{"formula": "Zn2CdS3", "sg": "P3m1, No. 156", "xc": "PET-OMAD-S (machine-learned potential)", "mean lattice thermal conductivity at 300 K [W/(m K)]": 11.12, "lattice thermal conductivity across the c axis at 300 K [W/(m K)]": 11.68, "lattice thermal conductivity along the c axis at 300 K [W/(m K)]": 10.01, "mean lattice thermal conductivity at 300 K with a single isotope of each element [W/(m K)]": 11.75}
{"formula": "AlN", "sg": "F-43m", "xc": "DFT-PBEsol", "mean lattice thermal conductivity at 300 K [W/(m K)]": 278.5, "mean lattice thermal conductivity at 300 K with a single isotope of each element [W/(m K)]": 279.0, "observed": "AlN (hexagonal, P63mc): thermal conductivity = 285 W/(m K)"}
{"formula": "MgAs2", "sg": "I4_122, No. 98", "case": "+5.4% shear, axes [110] and [001]", "xc": "PET-OMat-S+D3(BJ) (machine-learned potential)", "mean lattice thermal conductivity at 300 K [W/(m K)]": 3.102, "lattice thermal conductivity across the c axis at 300 K [W/(m K)]": 2.574, "lattice thermal conductivity along the c axis at 300 K [W/(m K)]": 4.157, "mean lattice thermal conductivity at 300 K with a single isotope of each element [W/(m K)]": 3.119}
{"formula": "MgZnO2", "sg": "P4/mmm", "case": "3 + 3 superlattice", "xc": "DFT-PBEsol", "mean lattice thermal conductivity at 300 K [W/(m K)]": 11.42, "lattice thermal conductivity across the c axis at 300 K [W/(m K)]": 12.79, "lattice thermal conductivity along the c axis at 300 K [W/(m K)]": 8.664, "mean lattice thermal conductivity at 300 K with a single isotope of each element [W/(m K)]": 11.60}